Calculated properties

Crystal, Symmetry, Theory, Remark, Mixing enthalpy with respect to I41/amd Li2BF5 and I41/amd Na2BF5 [meV atom⁻¹]
NaLi3B2F10, C2/m, PBEsol, doubtful: the cell and its end members may not have kept one structure, 3.994